[transition-state theory on rev-vdW-DF2//r2SCAN+rVV10 (no better than guessing on published processes)] adsorbate-free Cu(111) against model SiOCH (methylated a-SiO₂, 2.8 Si-bound CH₃ and 1.4 OH per square nanometre), initial uptake of pentakis(dimethylamido)tantalum after the inhibitor bis(dimethylamino)dimethylsilane (100 Pa; a layer with a one-molecule gap in each cell wherever it stays, which leaves SiOCH with none), precursor partial pressure 10 Pa (remark: this method missed its lab check on sticking probabilities; first steps on ideal surfaces, not a film's selectivity; one patch of a glass that a learned potential made; the slab may have a lower form; this approach missed its lab check on selectivity; uptake on Cu(111) may be too high): orders of magnitude by which uptake on Cu(111) is faster than on SiOCH at 150 °C = -0.9, orders of magnitude by which uptake on Cu(111) is faster than on SiOCH at 250 °C = -1.8, orders of magnitude by which uptake on Cu(111) is faster than on SiOCH at 350 °C = -2.2